## AsCuO4 in C2/m, no. 12, As-on-Cu antisite (AsCu), chemical potentials set by the host's decomposition products
r²SCAN+rVV10 with HSE06 band edges results
remark: further charges may be stable
formation energy at the VBM for charge state +2: -0.74 eV
formation energy at the VBM for charge state +1: 0.56 eV

## monolayer h-BN on 1T-TaSe2
r²SCAN+rVV10 results
VL shift on addition of the two-dimensional layer: -0.161 eV